Simulation summary

TaNb2Pt3Al6 (space group Cmmm) by r²SCAN (remark: doubtful: the cell and its end members may not have kept one structure) => enthalpy of mixing ΔH_mix from the P4/mmm end members NbPtAl2 and TaPtAl2 1.103 meV/atom